tantalum disilicide (space group P3112, no. 151), W atom occupying a Ta lattice site (W_Ta), site fraction 1/9 by vdW-DF3-opt1 -> density of states within about 0.4 eV of the Fermi level 0.297 states/eV per atom